First-principles data

According to GGA-PBEsol, a titanium substitutional on hafnium (Ti_Hf) in baddeleyite-type HfO2 (uncharged) has a distance from Ti to O (the 4th nearest O) of 2.10 Å, a stretching force constant between Ti and O (the 4th nearest O) of 0.0 eV/Å², a distance from Ti to O (the 5th nearest O) of 2.12 Å, a stretching force constant between Ti and O (the 5th nearest O) of 0.2 eV/Å², a distance from Ti to O (the 6th nearest O) of 2.23 Å and a stretching force constant between Ti and O (the 6th nearest O) of -1.4 eV/Å².
At the HSE level, a titanium substitutional on zinc (Ti_Zn) in B4 ZnO (q = +2) shows a distance from Ti to O (the 4 nearest O) of 1.84 Å and a stretching force constant between Ti and O (the 4 nearest O) of 15.9 eV/Å².
At the r²SCAN level, a titanium substitutional on gallium (Ti_Ga) in beta-Ga2O3 (space group C2/m) (Ga_oct site, defect charge +1) shows a distance from Ti to O (the 2 nearest O) of 1.89 Å, a stretching force constant between Ti and O (the 2 nearest O) of 10.3 eV/Å², a distance from Ti to O (the 3rd nearest O) of 1.93 Å, a stretching force constant between Ti and O (the 3rd nearest O) of 7.3 eV/Å², a distance from Ti to O (the 4th nearest O) of 2.02 Å and a stretching force constant between Ti and O (the 4th nearest O) of 3.8 eV/Å².